First-principles data

potassium yttrium sulfide (KYS2) (space group R-3m, no. 166) was studied in r2SCAN+rVV10, where its smallest vertical gap to the next band up among states near the conduction band edge equals 2.46 eV, its lightest principal electron mass equals 0.52 m_0, its electron effective mass in the heaviest direction equals 0.73 m_0, its energy of the lowest opposite-spin conduction state above the conduction band minimum equals 0.00 eV, its interband spacing to the next-higher band at the electron band edge equals 2.90 eV and its minimum VB1–VB2 splitting over states near the VBM equals 0.00 eV.

CsGaSe2-mC16 (space group C2/c) was studied in r2SCAN+rVV10, where its smallest vertical gap to the next band up among states near the conduction band edge equals 0.47 eV, its lightest principal electron mass equals 0.44 m_0, its electron effective mass in the heaviest direction equals 3.12 m_0, its energy of the lowest opposite-spin conduction state above the conduction band minimum equals 0.00 eV, its interband spacing to the next-higher band at the electron band edge equals 0.94 eV and its minimum VB1–VB2 splitting over states near the VBM equals 0.09 eV.

AsS3 (space group P4132, no. 213) was studied in r2SCAN+rVV10, where its smallest vertical gap to the next band up among states near the conduction band edge equals 0.00 eV, its lightest principal electron mass equals 2.12 m_0, its electron effective mass in the heaviest direction equals 2.12 m_0, its energy of the lowest opposite-spin conduction state above the conduction band minimum equals 0.00 eV, its interband spacing to the next-higher band at the electron band edge equals 0.05 eV and its minimum VB1–VB2 splitting over states near the VBM equals 0.05 eV.

beryllium gallium selenide (BeGa2Se4) (space group I-4, no. 82) was studied in r2SCAN+rVV10, where its smallest vertical gap to the next band up among states near the conduction band edge equals 0.39 eV, its lightest principal electron mass equals 0.24 m_0, its electron effective mass in the heaviest direction equals 0.49 m_0, its energy of the lowest opposite-spin conduction state above the conduction band minimum equals 0.00 eV, its interband spacing to the next-higher band at the electron band edge equals 0.44 eV and its minimum VB1–VB2 splitting over states near the VBM equals 0.00 eV.

Within r2SCAN+rVV10, gallium sesquisulfide (space group I-4, no. 82) is found to have a smallest vertical gap to the next band up among states near the conduction band edge of 0.74 eV, a lightest principal electron mass of 0.31 m_0, an electron effective mass in the heaviest direction of 0.32 m_0, an energy of the lowest opposite-spin conduction state above the conduction band minimum of 0.00 eV, an interband spacing to the next-higher band at the electron band edge of 0.93 eV and a minimum VB1–VB2 splitting over states near the VBM of 0.00 eV.

As2S9 (space group C2221, no. 20) was studied in r2SCAN+rVV10, where its smallest vertical gap to the next band up among states near the conduction band edge equals 0.00 eV, its lightest principal electron mass equals 0.75 m_0, its electron effective mass in the heaviest direction equals 1.62 m_0, its energy of the lowest opposite-spin conduction state above the conduction band minimum equals 0.00 eV, its interband spacing to the next-higher band at the electron band edge equals 0.15 eV and its minimum VB1–VB2 splitting over states near the VBM equals 0.00 eV.

Within r2SCAN+rVV10, As4S6 (space group Fd-3m) is found to have a smallest vertical gap to the next band up among states near the conduction band edge of 0.00 eV, a lightest principal electron mass of 1.01 m_0, an electron effective mass in the heaviest direction of 1.01 m_0, an energy of the lowest opposite-spin conduction state above the conduction band minimum of 0.00 eV, an interband spacing to the next-higher band at the electron band edge of 0.00 eV and a minimum VB1–VB2 splitting over states near the VBM of 0.00 eV.

calcium magnesium sulfide (CaMgS2) (space group R-3m, no. 166) was studied in r2SCAN+rVV10, where its smallest vertical gap to the next band up among states near the conduction band edge equals 1.56 eV, its lightest principal electron mass equals 0.45 m_0, its electron effective mass in the heaviest direction equals 0.46 m_0, its energy of the lowest opposite-spin conduction state above the conduction band minimum equals 0.00 eV, its interband spacing to the next-higher band at the electron band edge equals 1.59 eV and its minimum VB1–VB2 splitting over states near the VBM equals 0.05 eV.

BGSe (space group Pc, no. 7) was studied in r2SCAN+rVV10, where its smallest vertical gap to the next band up among states near the conduction band edge equals 0.24 eV, its lightest principal electron mass equals 0.15 m_0, its electron effective mass in the heaviest direction equals 0.37 m_0, its energy of the lowest opposite-spin conduction state above the conduction band minimum equals 0.00 eV, its interband spacing to the next-higher band at the electron band edge equals 0.30 eV and its minimum VB1–VB2 splitting over states near the VBM equals 0.00 eV.

Within r2SCAN+rVV10, Ac3AuSiSe7 (space group P63) is found to have a smallest vertical gap to the next band up among states near the conduction band edge of 0.46 eV, a lightest principal electron mass of 0.60 m_0, an electron effective mass in the heaviest direction of 0.90 m_0, an energy of the lowest opposite-spin conduction state above the conduction band minimum of 0.00 eV, an interband spacing to the next-higher band at the electron band edge of 0.71 eV and a minimum VB1–VB2 splitting over states near the VBM of 0.00 eV.

Within r²SCAN, ordered Mg0.5Zn0.5O (space group P4/mmm, no. 123) (remark: or more) is found to have a smallest vertical gap to the next band up among states near the conduction band edge of 5.00 eV and an interband spacing to the next-higher band at the electron band edge of 5.00 eV.

Within r2SCAN+rVV10, NaGaSe2 (space group I-42d) is found to have a smallest vertical gap to the next band up among states near the conduction band edge of 1.32 eV, a lightest principal electron mass of 0.24 m_0, an electron effective mass in the heaviest direction of 0.25 m_0, an energy of the lowest opposite-spin conduction state above the conduction band minimum of 0.00 eV, an interband spacing to the next-higher band at the electron band edge of 1.40 eV and a minimum VB1–VB2 splitting over states near the VBM of 0.52 eV.